First-principles data

Compound	Symmetry	Theory	Result	measured
RhZr$_3$Te$_2$	P4mm	rev-vdW-DF2	mass density 7.66 g/cm3; energy above the convex hull of competing phases 221 meV/atom; density of states at the Fermi level 0.66 per eV per atom	-
CuNb$_2$S$_4$	Pnnm	r2SCAN+rVV10	mass density 5.29 g/cm3; energy above the convex hull of competing phases 3 meV/atom; cohesive energy per atom 5.39 eV atom⁻¹; density of states at the Fermi level 0.45 per eV per atom	-
barium chromate(V)	C2	r2SCAN+U	mass density 5.24 g/cm3	Ba3Cr2O8 (hexagonal, R-3m): density = 5.25 g/cm³ (298 K)
wolframite-type manganese molybdate	-	r2SCAN	mass density 5.32 g/cm3; cohesive energy per atom 5.53 eV atom⁻¹	MnMoO4 (α, C2/m): density = 4.05 g/cm³ (297 K, pycnometry)